Within r2SCAN, BaGe(AsO<sub>4</sub>)<sub>2</sub> (space group C2/m) (face: (0 0 1)) is found to have a (001) surface energy (lowest-energy termination) of 0.79 J m-2.

The (100) surface of Fe4Al3Si (space group P-1) was studied in RPBE, where its RPBE-calculated oxygen adsorption energy ΔE_O* equals -1.54 eV, its RPBE-calculated nitrogen adsorption energy ΔE_N* equals -0.72 eV and its RPBE adsorption energy difference E<sub>ads</sub>(N) − E<sub>ads</sub>(O) equals 0.826 eV.

Within r2SCAN, Mg<sub>16</sub>Zr<sub>16</sub>BN<sub>32</sub> (space group P1) (nonmagnetic calculation) is found to have a mean atomic volume of 11 Å³ per atom.

Within r2SCAN, LaNiSi<sub>2</sub> (space group Cmcm) is found to have a crystal density of 5.85 g cm⁻³, a signed distance to the hull of all other phases (positive above) of -25 meV per atom, an atomisation energy per atom of 5.31 eV atom⁻¹ and a density of states at the Fermi level of 0.41 per eV per atom.